Calculated properties

At the DFT-r2SCAN level, indium-doped HfO$_2$ in the polar Pca2_1 phase, In on 6.25% of cation sites with compensating V_O on 1.56% of O sites (ε = 0% (biaxial), (111) film, Hf$_{30}$In$_2$O$_{63}$ SQS supercell, uniform P reversal, spacer and polar layers trading places) (remark: not checked against measurements; another path to the same state is lower) shows a polarization switching barrier of 69.5 meV per formula unit.
At the DFT (LDA) level, Be-Sn co-doped wurtzite GaN with 8.33% Be and 8.33% Sn on the cation sites (0 GPa, one Ga$_{40}$Be$_4$Sn$_4$N$_{48}$ quasirandom supercell, lowest of the unconstrained ferroelectric switching paths found, 48 formula units) (remark: not checked against measurements) shows a polarization switching barrier of 113.3 meV per formula unit.
According to DFT-r2SCAN, wurtzite AlN with Y on 8.33% of the cation sites ((0001) film at 0% biaxial strain, one quasi-random Al44Y4N48 cell, uniform polarization reversal through the layered hexagonal structure) (remark: not checked against measurements) has a polarization switching barrier of 412.1 meV per formula unit and a ΔE(reversed − initial), same dopant site occupancy of 0.6 meV per formula unit.
According to HSE06 on r2SCAN+rVV10 geometries, Ca-Sn co-doped wurtzite AlN with 16.7% Ca and 16.7% Sn on the cation sites (zero external stress, single Al$_{32}$Ca$_8$Sn$_8$N$_{48}$ SQS cell, concerted ferroelectric switching via layered hexagonal geometry) (remark: not checked against measurements) has a polarization switching barrier of 253.6 meV per formula unit.
At the DFT-PBEsol level, Ca-Hf co-doped wurtzite AlN with 16.7% Ca and 16.7% Hf on the cation sites (film orientation (0001), -3% biaxial strain, single quasi-random Al$_{32}$Ca$_8$Hf$_8$N$_{48}$ supercell, lowest unconstrained path located for switching 48 formula units) (remark: not checked against measurements) shows a polarization switching barrier of 60.0 meV per formula unit.
According to HSE06 on r2SCAN+rVV10 geometries, beryllium-doped Hf$_{0.5}$Zr$_{0.5}$O$_2$ in the polar Pca2_1 phase, Be on 3.12% of cation sites with compensating V_O on 1.56% of O sites (ε = -2% (biaxial), (111) film, Zr$_{16}$Hf$_{15}$BeO$_{63}$ SQS supercell, uniform P reversal, spacer and polar layers trading places) (remark: not checked against measurements) has a polarization switching barrier of 28.7 meV per formula unit.
At the DFT-PBEsol level, Zn-W co-doped wurtzite GaN with 25% Zn and 8.33% W on the cation sites (0 GPa, one Ga$_{32}$Zn$_{12}$W$_4$N$_{48}$ quasirandom supercell, lowest of the unconstrained ferroelectric switching paths found, 48 formula units) (remark: not checked against measurements) shows a polarization switching barrier of 98.1 meV per formula unit.
According to DFT (LDA), w-AlN with 4.17% As on the anion sublattice (zero stress, Al$_{48}$N$_{46}$As$_2$ supercell, lowest-energy unconstrained polarization switching path found for 48 formula units) (remark: not checked against measurements) has a polarization switching barrier of 94.9 meV per formula unit.
According to r2SCAN+rVV10, scandium-doped HfO$_2$ in the polar Pca2_1 phase, Sc on 6.25% of cation sites with compensating V_O on 1.56% of O sites (film orientation (111), biaxial strain +1%, one Hf$_{30}$Sc$_2$O$_{63}$ SQS, switching path: uniform, via Pbcm, oxygen through the cation planes) (remark: not checked against measurements) has a polarization switching barrier of 172.7 meV per formula unit, a ΔE(reversed − initial), same dopant site occupancy of -1.1 meV per formula unit, a P$_s$ along c (ΔP/2) of 68.7 μC/cm2 and an out-of-plane component of the spontaneous polarization (P$_s$) of 39.5 μC/cm2.
At the HSE06 on r2SCAN+rVV10 geometries level, scandium-doped Hf$_{0.5}$Zr$_{0.5}$O$_2$ in the polar Pca2_1 phase, Sc on 12.5% of cation sites with compensating V_O on 3.12% of O sites (film orientation (001), biaxial strain +2%, one Hf$_{14}$Zr$_{14}$Sc$_4$O$_{62}$ SQS, switching path: uniform, via Pbcm, oxygen through the cation planes) (remark: not checked against measurements) shows a polarization switching barrier of 208.6 meV per formula unit.
According to DFT-r2SCAN, polar orthorhombic (Pca21) Hf0.5Zr0.5O2 with Er on 6.25% of the cation sites and compensating vacancies on 1.56% of the O sites ((111) film at -2% biaxial strain, one quasi-random Hf15Zr15Er2O63 cell, lowest unconstrained path found for polarization reversal in 32 formula units) (remark: not checked against measurements) has a polarization switching barrier of 34.0 meV per formula unit.
According to DFT-r2SCAN, neodymium-doped ZrO$_2$ in the polar Pca2_1 phase, Nd on 6.25% of cation sites with compensating V_O on 1.56% of O sites ((001) layer under equibiaxial strain of 0%, one Zr$_{30}$Nd$_2$O$_{63}$ special quasi-random cell, domain-wall-free polarization reversal through the tetragonal phase) (remark: not checked against measurements) has a polarization switching barrier of 37.8 meV per formula unit, a ΔE(reversed − initial), same dopant site occupancy of 28.6 meV per formula unit and a P$_s$ along c (ΔP/2) of 44.7 μC/cm2.
At the DFT-r2SCAN level, lutetium-doped ZrO$_2$ in the polar Pca2_1 phase, Lu on 6.25% of cation sites with compensating V_O on 1.56% of O sites (film orientation (001), +2% biaxial strain, single quasi-random Zr$_{30}$Lu$_2$O$_{63}$ supercell, lowest unconstrained path located for switching 32 formula units) (remark: not checked against measurements; the path passes a structure below both polar states) shows a polarization switching barrier of 7.5 meV per formula unit.
According to HSE06 on r2SCAN+rVV10 geometries, polar o-Hf$_{0.5}$Zr$_{0.5}$O$_2$ co-doped with cation-site Sc (3.12%) and anion-site H (1.56%) (0 GPa, one Zr$_{16}$Hf$_{15}$ScO$_{63}$H quasirandom supercell, lowest of the unconstrained ferroelectric switching paths found, 32 formula units) (remark: not checked against measurements) has a polarization switching barrier of 65.0 meV per formula unit.
At the r2SCAN+rVV10 level, polar orthorhombic (Pca21) HfO2 with La on 3.12% of the cation sites, Y on 3.12% of the cation sites and compensating vacancies on 1.56% of the O sites (stress-free, one quasi-random Hf30LaYO63 cell, uniform polarization reversal with the polar and spacer layers swapping roles) (remark: not checked against measurements; another path to the same state is lower) shows a polarization switching barrier of 93.8 meV per formula unit.
At the DFT (LDA) level, wurtzite Zn0.67Mg0.33O with Si on 4.17% of the cation sites and compensating vacancies on 4.17% of the cation sites (stress-free, one quasi-random Zn28Mg16Si2O48 cell, uniform polarization reversal through the layered hexagonal structure) (remark: not checked against measurements) shows a polarization switching barrier of 36.4 meV per formula unit, a ΔE(reversed − initial), same dopant site occupancy of -4.3 meV per formula unit and a P$_s$ along c (ΔP/2) of 82.5 μC/cm2.
According to HSE06 on r2SCAN+rVV10 geometries, HfO$_2$ in the polar orthorhombic Pca2_1 structure with Sr replacing 3.12% of the cations and O vacancies on 1.56% (compensating) and 3.12% (uncompensated) of the O sites (σ = 0, one Hf$_{31}$SrO$_{61}$ SQS supercell, coherent polarization reversal with polar/spacer layer exchange) (remark: not checked against measurements) has a polarization switching barrier of 68.8 meV per formula unit.
According to DFT-PBEsol, strontium-doped Hf$_{0.5}$Zr$_{0.5}$O$_2$ in the polar Pca2_1 phase, Sr on 6.25% of cation sites with compensating V_O on 3.12% of O sites (film orientation (001), biaxial strain +2%, one Hf$_{15}$Zr$_{15}$Sr$_2$O$_{62}$ SQS, switching path: uniform, via Pbcm, oxygen through the cation planes) (remark: not checked against measurements) has a polarization switching barrier of 135.2 meV per formula unit, a ΔE(reversed − initial), same dopant site occupancy of 0.9 meV per formula unit and a P$_s$ along c (ΔP/2) of 65.2 μC/cm2.
At the HSE06 on r2SCAN+rVV10 geometries level, polar orthorhombic (Pca21) Hf0.5Zr0.5O2 with Lu on 6.25% of the cation sites and compensating vacancies on 1.56% of the O sites ((111) film at +2% biaxial strain, one quasi-random Hf15Zr15Lu2O63 cell, uniform polarization reversal through the tetragonal structure) (remark: not checked against measurements) shows a polarization switching barrier of 33.4 meV per formula unit.
According to DFT-r2SCAN, Mg-Sn co-doped wurtzite GaN with 16.7% Mg and 16.7% Sn on the cation sites (zero external stress, single Ga$_{32}$Mg$_8$Sn$_8$N$_{48}$ SQS cell, concerted ferroelectric switching via layered hexagonal geometry) (remark: not checked against measurements) has a polarization switching barrier of 352.8 meV per formula unit, a ΔE(reversed − initial), same dopant site occupancy of -1.0 meV per formula unit and a P$_s$ along c (ΔP/2) of 125.6 μC/cm2.
At the HSE06 on r2SCAN+rVV10 geometries level, polar orthorhombic (Pca21) ZrO2 with N on 3.12% of the anion sites and compensating vacancies on 1.56% of the O sites ((111) film at +2% biaxial strain, Zr32O61N2 cell, uniform polarization reversal with oxygen crossing the cation planes, through Pbcm) (remark: not checked against measurements) shows a polarization switching barrier of 187.6 meV per formula unit.
According to DFT-PBEsol, nitrogen-doped polar orthorhombic Hf$_{0.5}$Zr$_{0.5}$O$_2$ (space group Pca2_1), N on 3.12% of anion sites, compensating V_O on 1.56% of O sites (film orientation (111), +2% biaxial strain, single quasi-random Hf$_{16}$Zr$_{16}$O$_{61}$N$_2$ supercell, lowest unconstrained path located for switching 32 formula units) (remark: not checked against measurements) has a polarization switching barrier of 29.8 meV per formula unit.
According to r2SCAN+rVV10, polar o-ZrO$_2$ co-doped with cation-site Y (3.12%) and anion-site H (1.56%) (zero stress, one Zr$_{31}$YO$_{63}$H SQS supercell, coherent switching path through the t-phase) (remark: not checked against measurements) has a polarization switching barrier of 40.0 meV per formula unit, a ΔE(reversed − initial), same dopant site occupancy of 6.6 meV per formula unit and a P$_s$ along c (ΔP/2) of 51.4 μC/cm2.
According to DFT (LDA), polar orthorhombic (Pca21) HfO2 with Mg on 6.25% of the cation sites and W on 6.25% of the cation sites (stress-free, one quasi-random Hf28Mg2W2O64 cell, uniform polarization reversal with the polar and spacer layers swapping roles) (remark: not checked against measurements) has a polarization switching barrier of 107.0 meV per formula unit, a ΔE(reversed − initial), same dopant site occupancy of 3.8 meV per formula unit and a P$_s$ along c (ΔP/2) of 56.5 μC/cm2.
According to DFT-r2SCAN, the polar Pca2₁ phase of Hf$_{0.5}$Zr$_{0.5}$O$_2$ with 12.5 cat.% Ti (ε = 0% (biaxial), (001) film, Hf$_{14}$Zr$_{14}$Ti$_4$O$_{64}$ SQS supercell, uniform P reversal, spacer and polar layers trading places) (remark: not checked against measurements) has a polarization switching barrier of 41.5 meV per formula unit, a ΔE(reversed − initial), same dopant site occupancy of -0.8 meV per formula unit and a P$_s$ along c (ΔP/2) of 46.3 μC/cm2.
At the DFT-PBEsol level, Ca-Zr co-doped wurtzite AlN with 8.33% Ca and 8.33% Zr on the cation sites (film orientation (0001), -3% biaxial strain, single quasi-random Al$_{40}$Ca$_4$Zr$_4$N$_{48}$ supercell, lowest unconstrained path located for switching 48 formula units) (remark: not checked against measurements) shows a polarization switching barrier of 74.8 meV per formula unit.
According to DFT (LDA), O-deficient orthorhombic Pca2_1 ZrO$_2$ with uncompensated vacancies on 3.12% of the O sites ((111) film strained -2% biaxially, Zr$_{32}$O$_{62}$ model cell, O migrating across the cation planes during uniform switching via Pbcm) (remark: not checked against measurements) has a polarization switching barrier of 87.1 meV per formula unit, a ΔE(reversed − initial), same dopant site occupancy of -0.4 meV per formula unit and a P$_s$ along c (ΔP/2) of 60.9 μC/cm2.
At the DFT-r2SCAN level, lutetium-doped wurtzite GaN (33.3% of cation sites) (film orientation (0001), -3% biaxial strain, single quasi-random Ga$_{32}$Lu$_{16}$N$_{48}$ supercell, lowest unconstrained path located for switching 48 formula units) (remark: not checked against measurements) shows a polarization switching barrier of 71.0 meV per formula unit.
According to DFT-PBEsol, polar orthorhombic (Pca21) HfO2 with Ce on 6.25% of the cation sites ((001) film at +3% biaxial strain, one quasi-random Hf30Ce2O64 cell, uniform polarization reversal with oxygen crossing the cation planes, through Pbcm) (remark: not checked against measurements) has a polarization switching barrier of 172.4 meV per formula unit, a ΔE(reversed − initial), same dopant site occupancy of -0.1 meV per formula unit and a P$_s$ along c (ΔP/2) of 74.4 μC/cm2.
At the DFT-r2SCAN level, wurtzite ZnO with Sc on 8.33% of the cation sites and compensating vacancies on 4.17% of the cation sites (stress-free, one quasi-random Zn42Sc4O48 cell, lowest unconstrained path found for polarization reversal in 48 formula units) (remark: not checked against measurements) shows a polarization switching barrier of 39.9 meV per formula unit.
At the DFT-r2SCAN level, polar orthorhombic (Pca21) HfO2 with Er on 6.25% of the cation sites and compensating vacancies on 1.56% of the O sites ((111) film at -2% biaxial strain, one quasi-random Hf30Er2O63 cell, uniform polarization reversal through the tetragonal structure) (remark: not checked against measurements) shows a polarization switching barrier of 53.5 meV per formula unit, a ΔE(reversed − initial), same dopant site occupancy of 17.9 meV per formula unit and a P$_s$ along c (ΔP/2) of 50.9 μC/cm2.
At the r2SCAN+rVV10 level, polar orthorhombic (Pca21) HfO2 with Si on 3.12% of the cation sites and Sn on 3.12% of the cation sites (stress-free, one quasi-random Hf30SiSnO64 cell, uniform polarization reversal with the polar and spacer layers swapping roles) (remark: not checked against measurements; another path to the same state is lower) shows a polarization switching barrier of 52.5 meV per formula unit.